amorphous SiO2 with 4.1 × 10¹⁴ Si-CH3 groups/cm², etch step (*O)3Si(CH3) + HF(g) + HF(g) → (*O)2SiF(CH3) + *OH + HF(g) (HF breaking the Si-O back bond, with a second HF as the proton's relay), at the Si that starts bonded to O at 1.62, O at 1.64, O at 1.67 and C at 1.85 Å, whose 1.62 Å bond breaks, 1.45 nm² cell; rev-vdW-DF2//r2SCAN+rVV10 (remark: not checked against measurements; one patch of a glass that a learned potential made; one site of one small amorphous model); combined adsorption energy E_ads of both molecules in the pre-reaction complex (negative if favourable): -0.88 eV; net energy change from separated reactants to separated products at the best site located: -2.04 eV
β-Si3N4(0001) with a mixed termination of 6.0 NH2 nm⁻² and 6.0 NH nm⁻², etch step (*N)SnF3 + HF(g) + H2O(g) → *NH + H2O(g) + SnF4(g) (HF breaking the last Sn-N back bond, with H2O as the proton's relay; once the site has reacted with 2 HF; Sn in place of the reacting Si atom; the site also has a dative bond to *NH; the site also has a dative bond to *NH2), 1.50 nm² cell; rev-vdW-DF2//r2SCAN+rVV10 (remark: not checked against measurements); combined adsorption energy E_ads of both molecules in the pre-reaction complex (negative if favourable): -1.22 eV; ΔE (separated reactants → separated products): 1.14 eV; net energy change from separated reactants to separated products at the best site located: 1.01 eV; ΔE_rxn from isolated reactants to adsorbed products (before desorption): -1.55 eV; energy change on desorption of both gaseous product molecules: 2.69 eV